Compound & System & Method & Remark & Core-level O 1s binding-energy shift (relative to O bonded to H and C in gaseous EtOH) [eV] \\
\hline
hydroxylated m-HfO$_{2}$($\bar{1}$11) termination (per nm²: 2.3 terminal OH, 2.3 μ-OH, 2.3 H$_{2}$O) & O atom (bonded to H and C, and to Hf of the surface) of intact adsorbed EtOH, adsorption density 0.76 nm⁻² & PBEsol ΔSCF on r2SCAN+rVV10 geometries & not checked against measurements & -0.46 \\